DFT results

Compound  Symmetry  Case  Method  Result
aluminum oxide Al₂O₃  R3m  -1% biaxial strain in the (0001) plane  DFT-PBE  strain perpendicular to the (0001) plane 0.495 %
intermetallic Ti₂CuAl  P3m1  -  SevenNet-0 (machine-learned potential)  bulk modulus B_0 111 GPa